{"formula": "rhombohedral SrAg4Sb2", "sg": "R-3m, #166", "case": "compare: mixture", "xc": "PBE against the same mixture", "PBE energy relative to the mixture of competing phases [meV/atom]": 12}
{"formula": "tetragonal PdBe12", "sg": "I4/mmm, #139", "case": "compare: mixture", "xc": "PBE against the same mixture", "PBE energy relative to the mixture of competing phases [meV/atom]": 80}